GeSi4C5 [P3m1, #156] was studied in PBE, where its formation energy equals -0.12 eV per atom. Within LDA, C2Si3 [C2/m, #12] (remark: doubtful: it includes the strain energy of another functional's geometry) is found to have a formation energy of 0.30 eV per atom. CdMg3Se2Te2 [Pm, #6] was studied in PBEsol, where its formation energy equals -0.85 eV per atom. Within PBE, Na6SiTe [P-6m2, #187] is found to have a formation energy of -0.27 eV per atom. WSiC2 [Pm] was studied in r2SCAN (remark: doubtful: it includes the strain energy of another functional's geometry), where its formation energy equals 0.24 eV per atom. Within LAK, HfPtSe4 [P2/m] (remark: doubtful: it includes the strain energy of another functional's geometry) is found to have a formation energy of -0.83 eV per atom. ZrSi7C8 [P3m1, #156] was studied in r2SCAN, where its formation energy equals -0.26 eV per atom. Ta3NbN4 [P3m1] was studied in LAK (remark: doubtful: it includes the strain energy of another functional's geometry), where its formation energy equals -0.83 eV per atom.